Computed values

Q: What does r2SCAN with spin–orbit coupling give for orthorhombic Co4Pt (#74)?
A: The orbital moments (spins along a, Pt) is 0.084 μB and the orbital moments (spins along c, Pt) is 0.075 μB.